SiGe [F4̄3m, No. 216], recoiling Si atom, bonded to 4 Ge, 144-atom cell at 0 K, kicked about 3° off [111], 3° from pointing at a bonded neighbour, on a line that passes 0.1 Å from the Ge atom 2.4 Å ahead, one trajectory after a recoil of 15.7 eV
functional: r²SCAN molecular dynamics
final number of germanium vacancies (V_Ge): 0.00
final number of silicon vacancies (V_Si): 1
final count of defect atoms (interstitials + shifted atoms + antisites): 2
number of same-species replacements: 0.00
distance between the initial and final positions of the primary knock-on atom (PKA): 1.4 angstrom